an S vacancy near the interface of an amorphous SiO$_2$ layer on a MoS$_2$ monolayer (1.5 Å into monolayer MoS$_2$ from interface 1, site bonded to 3 Mo) was studied in HSE06+D3(BJ) (remark: one site in one model; one charge is only metastable; a nearby site is lower; a lower state of another sort isn't counted; includes a wider rearrangement of the stack; not converged with the cell's size; a broken-symmetry spin state; this method missed its lab check), where its vertical -1 → -2 transition level above the valence band maximum of monolayer MoS$_2$ equals 2.49 eV, its E$_{relax}$ after vertical transition (-1 → -2) equals 0.36 eV, its vertical -2 → -1 transition level above the valence band maximum of monolayer MoS$_2$ equals 1.97 eV, its E$_{relax}$ after vertical transition (-2 → -1) equals 0.16 eV and its mass-weighted distortion ΔQ (-1/-2) equals 6.5 amu^½ Å.